Simulation summary

Task: estimate the PW91 result for CaAu2In in Fm-3m.
Answer: density of states within about 0.2 eV of the Fermi level 0.381 states/eV per atom and mean Fermi velocity 9.356 10⁵ m/s